LAK on r2SCAN geometries predicts that an In atom (neighbours O at 2.10, 2.10, 2.16, 2.17, 2.21 and 2.45 Å; nearest metal Ga at 3.06 Å; 5.3 Å from the defect) at an O vacancy holding one H (charge 0; as H on metal; the missing O was bonded to 2 In, 1 Ga and 1 Zn; nearest metals In at 1.9 Å, In at 2.1 Å, Zn at 2.2 Å, Ga at 3.3 Å and Ga at 3.4 Å) in amorphous InGaZnO4 (remark: a learned potential made the glass; it may ionize in a larger cell; this form is never the stable one in HSE06) has a s-orbital spin population in the atom's PAW sphere of 0.004 electrons, an atomic p spin population (PAW sphere) of 0.001 electrons and a d component of the site-projected spin magnetisation (PAW sphere) of 0.001 electrons. r²SCAN gives a Si dangling bond back-bonded to three Si atoms near the Si<sub>2</sub>N<sub>2</sub>O/Si(001) interface (1.0 Å into the Si from interface 2, total charge 0, reaction: Si-H + HF → Si-F + H2) (remark: one path at one site in one model; the bonds that change differ from those named; not checked against measurements) an activation energy of the forward reaction of 1.55 eV, a reverse reaction barrier of 2.10 eV and a ΔE = E<sub>final</sub> − E<sub>initial</sub> of -0.56 eV. B2GP-PLYP-D3(BJ)//ωB97X-D3(BJ) gives gas-phase SiCl<sub>2</sub>(C<sub>2</sub>H<sub>4</sub>) fragmenting into SiCl(C<sub>2</sub>H<sub>4</sub>) and atomic chlorine (remark: not checked against measurements) a ΔE<sub>diss</sub>(0 K) of 4.51 eV. ωB97M-V with measured sublimation enthalpies predicts that the overall ALD reaction Mo(CH<sub>2</sub>CHCHCH<sub>2</sub>)<sub>3</sub>(g) + 12 O<sub>2</sub>(g) → Mo(s) + 12 CO<sub>2</sub>(g) + 9 H<sub>2</sub>(g) (remark: this method missed its lab check) has a reaction enthalpy at 298 K of -51.79 eV. CCSD(T)//ωB97X-D3(BJ) gives gaseous In(allyl) (name: (allyl)indium) (remark: not checked against measurements) a vertical electron detachment energy of the anion of 0.33 eV. PBEsol ΔSCF on HSE06 geometries gives a Si atom (bonded to 2 O at 1.62 to 1.63 Å and 2 Si at 2.40 to 2.43 Å; 1.4 Å from the defect's centre; 0.1 Å into the amorphous SiO2 from the interface) at an O vacancy (charge 0; 1.4 Å into the amorphous SiO2 from the interface) in a stack of SiO2 on Si(001) (remark: atoms' shifts narrowly missed their lab check; one small model of the interface; the frozen core made Si's shifts 12% too large in test molecules) an E<sub>B</sub>(Si 2p, with defect) − E<sub>B</sub>(Si 2p, same atom without defect) of -0.38 eV, a Si 2p ΔBE, initial-state part (with defect minus without, same atom) of -0.06 eV and a Si 2p chemical shift due to final-state effects, relative to the same atom in the defect-free system of -0.32 eV. r2SCAN+rVV10 predicts that a free-standing (001) film of 6 cation layers cut from polar orthorhombic (Pca21) HfO2 (polar axis c, in-plane lattice relaxed, with areas as cut, bare, faces named by its polarization as cut) (remark: not checked against measurements; the film left that phase as it relaxed, and what it became depends on the search) has a mean cation q<sub>Bader</sub> (cation layer 1 from the +P face) of 2.59 e, a mean cation q<sub>Bader</sub> (cation layer 2 from the +P face) of 2.65 e, a mean cation q<sub>Bader</sub> (cation layer 3 from the +P face) of 2.65 e, a mean cation q<sub>Bader</sub> (cation layer 4 from the +P face) of 2.65 e, a mean cation q<sub>Bader</sub> (cation layer 5 from the +P face) of 2.65 e and a mean cation q<sub>Bader</sub> (cation layer 6 from the +P face) of 2.59 e. LDA on r2SCAN+rVV10 geometries gives the 180° domain wall on (31-40) in wurtzite ZnO (an IDB* with a kink every 3½ cells, whose step moves those kinks, at +4% biaxial strain across the polar axis) (remark: not checked against measurements) a wall energy of 151.2 mJ/m² and a ΔE‡ for a one-step displacement of the whole domain wall, per wall area of 36.0 mJ/m². r2SCAN+rVV10 + transition-state theory with a kT/h prefactor predicts that an O vacancy close to the SiO<sub>2</sub>/GaN interface for the two polar orientations of GaN (6.1 Å into the amorphous SiO2 from interface 1, the Ga face, (0001), of GaN against SiO2, total charge 0, reaction: Si-Si + H2O → Si-OH + H-Si) (remark: one path at one site in one model; may include a change elsewhere in the stack; not checked against measurements) has a log10 k<sub>f</sub> (k<sub>f</sub> in s⁻¹, ZPE-corrected) at 125 °C of 1.0, a log10 k<sub>f</sub> (k<sub>f</sub> in s⁻¹, ZPE-corrected) at 400 °C of 6.1, a zero-point-corrected log10 of the reverse reaction rate in s⁻¹ at 125 °C of -32.0 and a zero-point-corrected log10 of the reverse reaction rate in s⁻¹ at 400 °C of -13.4. r2SCAN+rVV10 predicts that wurtzite AlN with 16.7% Lu on the cation sublattice ((0001) thin film under -2% biaxial strain, one quasirandom Al<sub>40</sub>Lu<sub>8</sub>N<sub>48</sub> supercell, monodomain state) (remark: not checked against measurements) has a piezoelectric tensor component e<sub>33</sub> of 1.36 C/m2, a piezoelectric tensor component e<sub>31</sub> of -0.75 C/m2, a piezoelectric tensor component e<sub>15</sub> of -0.47 C/m2 and an e<sub>31</sub>,eff of a substrate-clamped thin film of -1.26 C/m2. PBEsol gives rock-salt MgO with 1 Be for Mg in 16 formula units (stress-free, space group R3m, pseudocubic axes a ≤ b ≤ c) (remark: not checked against measurements; includes local shifts around the defects) an avg. Mg polar shift ∥ a of 0.017 angstrom, a b component of the average Mg polar displacement of 0.017 angstrom, a mean polar off-centring of magnesium along the c axis of 0.017 angstrom and a polarization P from ionic displacements and formal charges of 11.0 μC cm⁻². LAK gives Cs<sub>2</sub>Cu<sub>5</sub>Se<sub>4</sub> (Cmcm, #63) (relaxed using the r2SCAN functional, a the shortest axis and b the longest) an areal ballistic conductance for transport normal to the (001) plane of 0.0546 ×10¹⁵ S/m², an areal ballistic conductance for transport normal to the (100) plane of 0.265 ×10¹⁵ S/m², an areal ballistic conductance for transport normal to the (010) plane of 0.0254 ×10¹⁵ S/m², an areal ballistic conductance for transport normal to the (110) plane of 0.260 ×10¹⁵ S/m², an areal ballistic conductance for transport normal to the (101) plane of 0.257 ×10¹⁵ S/m² and an areal ballistic conductance for transport normal to the (011) plane of 0.0487 ×10¹⁵ S/m². r2SCAN with semicore states predicts that an O atom (bonded to 2 In and 1 Ga at 1.82 to 2.15 Å) (the lower in coupling of 2 such) in amorphous In-Ga mixed oxide with a molar In-to-Ga ratio of 1:1 (defect-free, melt-quenched sample 1) (remark: such values missed their lab check; a learned potential made the glass) has a ¹⁷O quadrupolar coupling constant C_Q of 4.97 MHz. r2SCAN+rVV10 gives a ferroelectric Pca2_1 Hf<sub>0.5</sub>Zr<sub>0.5</sub>O<sub>2</sub>(001) film sandwiched between Ti-terminated TiN(111) electrodes under short-circuit conditions (8 cation planes thick, ordered alloy, rock-salt TiN strained to fit the film, abrupt single-domain model, polarization counted from cubic fluorite, polarized from bottom to top, with one O vacancy between cation planes 4 and 5 from the bottom, on a site that is threefold in the bulk, one per 79 Å², neutral cell, planes counted from the interface that the polarization points away from) (remark: not checked against measurements; the film became distorted at an interface) an average atoms-in-molecules (AIM) charge per cation in cation layer 1 of 2.19 e, an average atoms-in-molecules (AIM) charge per cation in cation layer 2 of 2.67 e, an average atoms-in-molecules (AIM) charge per cation in cation layer 3 of 2.67 e, an average atoms-in-molecules (AIM) charge per cation in cation layer 4 of 2.53 e, an average atoms-in-molecules (AIM) charge per cation in cation layer 5 of 2.61 e and an average atoms-in-molecules (AIM) charge per cation in cation layer 6 of 2.63 e. r2SCAN+rVV10 gives the reaction O-H* + MoOCl4 → O-MoOCl3* + HCl on Cu<sub>2</sub>O(100) with 5.6 bridging OH/nm² (model of native copper oxide) (1.43 nm² of surface per supercell) an interatomic distance across the newly formed Mo–O bond in the relaxed product of 1.90 angstrom. r²SCAN predicts that a Zn atom (neighbours O at 1.86, 1.96 and 2.13 Å; H at 1.67 Å; nearest metal Ga at 2.68 Å; 1.67 Å from the defect) at interstitial H (charge 0; as H on metal; nearest metals Zn at 1.7 Å, Zn at 1.7 Å, Zn at 3.3 Å, Ga at 3.4 Å and In at 3.5 Å) in amorphous phase of In-Ga-Zn-O with 1:1:4 cation stoichiometry (remark: a learned potential made the glass; the structure isn't a minimum in HSE06; this form is never the stable one in HSE06) has a s-orbital spin population in the atom's PAW sphere of -0.001 electrons, an atomic p spin population (PAW sphere) of 0.023 electrons and a d component of the site-projected spin magnetisation (PAW sphere) of 0.042 electrons. RPBE gives Al vacancy in Al5W (P6322) (remark: the same calculation in r2SCAN missed its lab check on diffusion in compounds) an E<sub>m</sub> in the basal plane of 0.54 eV, a sum of defect formation energy and basal-plane migration barrier, stoichiometric crystal at 300 °C of 1.83 eV, a migration energy E<sub>m</sub> (∥ c) of 0.70 eV and a Q∥c (formation plus migration), stoichiometric crystal at 300 °C of 1.98 eV. DD-RSH-CAM predicts that Cu in an interstitial position (Cu<sub>i</sub>) in cubic In<sub>2</sub>O<sub>3</sub> (remark: a lower state may be missing; this method missed its lab check) has a lowest charge state that is stable of 0.00 e. r²SCAN predicts that N on P's site next to O on P's site in zinc-blende InP (F-43m) (charge 0, Cs symmetry, local vibrational mode: the highest of 6) has a Δω<sub>harm</sub> (¹⁴N → ¹⁵N at the defect N) of -14.3 cm⁻¹. dielectric-dependent range-separated hybrid r2SCAN gives a same-side S divacancy in free-standing single-layer 1T-PtS<sub>2</sub> (remark: the defect holds the carrier little better than the perfect sheet does; such values missed their lab check) a double acceptor level (-1/-2) above E<sub>v</sub> of 3.13 eV, a double acceptor level (-1/-2) below E<sub>c</sub> of 0.03 eV and an ε(-1/-2) vs. vacuum of -4.13 eV. r2SCAN+rVV10//rev-vdW-DF2 predicts that cyclo[CCHCH(O)CHCH]* + * → cyclo[CCCH(O)CHCH]* + H* over Ru(10-11) (remark: not checked against measurements) has a reaction energy for separately adsorbed reactants and products of 0.17 eV. PBEsol predicts that YMgPd (P-62m) (r2SCAN structure) has a (ρ₀λ)_a, constant mean free path of 22.7 ×10⁻¹⁶ Ω m², a ρ₀λ product along c (constant mean free path approximation) of 10.2 ×10⁻¹⁶ Ω m² and a resistivity-mean free path product ρλ in the constant-λ approximation (from the orientationally averaged conductivity) of 16.2 ×10⁻¹⁶ Ω m². HSE06 predicts that GaPd (P2<sub>1</sub>3, #198) (crystal structure from r2SCAN) has a ρ₀ × λ, isotropic constant electron mean free path of 15.9 ×10⁻¹⁶ Ω m². r²SCAN gives polar orthorhombic (Pca21) Hf<sub>0.5</sub>Zr<sub>0.5</sub>O<sub>2</sub> with Ce on 6.25% of the cation sites ((001) thin film, in-plane biaxial strain -2%, one Hf<sub>15</sub>Zr<sub>15</sub>Ce<sub>2</sub>O<sub>64</sub> quasirandom supercell, homogeneous ferroelectric switching with the path passing through the tetragonal polymorph) (remark: not checked against measurements) an energy barrier for polarization reversal of 51.9 meV per formula unit, an energy difference between the reversed and initial states at fixed dopant positions of 2.7 meV per formula unit and a spontaneous polarization P<sub>s</sub> (half the switched charge along c) of 55.8 μC cm⁻². B3LYP-D4/C-PCM gives the third intermediate in the aqueous cleavage of the Si-O bond of Si(OH)3-OSn(OH)3 (a cluster model of a silicate of Sn) by water (helped by H3PO4) (3 further explicit waters, etchant at 1 mol/L, associative path; at this point: adduct) a r(Si–O_leaving) of 1.849 angstrom. LC-ωPBE-D3(BJ)/SMD//B3LYP-D4 with no outer waters gives the aqueous equilibrium [Fe(H2O)6]³⁺ + C10H12N2O8⁴⁻ ⇌ [Fe(C10H12N2O8)(H2O)]⁻ + 5 H2O (ligand, in any protonation state: ethylenediaminetetraacetate) (remark: the same calculation in ωB97M-V/SMD missed its lab check; the method's mean absolute error on like measurements is 8.8 log units; a ligand is largely a radical, so the oxidation state is only formal) a log10 of the stability constant at 25 °C of 74.9. ωB97M(2)//PBE0-D3(BJ) predicts that the gas-phase reaction Ru(CH2CHCH2)2(cod) → Ru(cod) + CH2CHCH2CH2CHCH2 (cod: 1,5-cyclooctadiene) (remark: the same calculation in ωB97M-V missed its lab check on main-group barriers; the saddle lies below the separated products) has a one-step enthalpy of activation, 298 K of 249.3 kJ mol⁻¹. rev-vdW-DF2 on r2SCAN+rVV10 geometries gives the reaction Si-H + NH3 → Si-NH2 + H2 of one molecule with one Si-H bond in hydrogenated a-SiCN containing 39 atom % H (Si<sub>36</sub>N<sub>22</sub>C<sub>28</sub>H<sub>54</sub> supercell) (min. found across such bonds) (remark: barely checked against measurements; the glass is a bond-switching model; probably about 0.2 eV too low, to judge by coupled cluster on molecules) an energy of the transition state with respect to the separated reactants (free molecule and glass) of 0.77 eV. r²SCAN predicts that GaN in the flat-layer P6_3/mmc-type hexagonal structure (planarity imposed), 25% of cation sites occupied by Sc (lattice-matched in plane to wurtzite (0001), biaxially strained by -2%, one SQS supercell (Ga<sub>36</sub>Sc<sub>12</sub>N<sub>48</sub>)) (remark: not checked against measurements) has an energy difference from the wurtzite film, E − E<sub>film</sub>(wurtzite) of 498.7 meV per formula unit. transition-state theory on rev-vdW-DF2//r2SCAN+rVV10 predicts that triethylaluminium adsorbed on a full inhibitor layer of aniline (bound by aniline → C6H6N* + ½ H2; 2.0 per nm²), less one molecule per cell, on bare (110) face of tungsten (in-plane cell area 1.48 nm², pressure of the gas 10 Pa) (remark: not checked against measurements; with estimated vibrations) has a base-10 logarithm of the equilibrium fractional coverage of the intact adsorbate at 250 °C, without reactions of 0.0. PBEsol predicts that the band of the Si-H stretch of SiH bonded to three Si (one mode per cell) at the reacting site after the step SiH2* → SiH* + H* (bridging neighbouring atoms of two dimers in one row (Si and Ge)) on otherwise unpassivated Si(001)-2×1 surface (computational cell 2.4 nm² in area) (remark: the product may have lower forms) has an average bond length for the stretching mode of 1.507 angstrom. PBE0-D3(BJ)//ωB97X-D3(BJ) predicts that the gas-phase dissociation CHI3 → CI3 + H (remark: not checked against measurements) has a ΔE<sub>diss</sub>(0 K) of 3.70 eV.